First-principles data

NaLi2P in Fm-3m / DFT (PBEsol) / lowest optical phonon at the zone centre (negative if imaginary): 192.4 cm⁻¹ / mean electronic relative permittivity: 6.949 / long-wavelength refractive index (mean over directions): 2.636 / birefringence (extraordinary less ordinary index): 0.000
YScIn2N4 in P4mm / DFT (PBEsol) / lowest optical phonon at the zone centre (negative if imaginary): 86.54 cm⁻¹
NiZrF6 in Fm-3m / DFT (r2SCAN) / lowest optical phonon at the zone centre (negative if imaginary): -32.18 cm⁻¹
calcium trisulfide (CaS3) in Aea2 / DFT (PBEsol) / lowest optical phonon at the zone centre (negative if imaginary): -55.43 cm⁻¹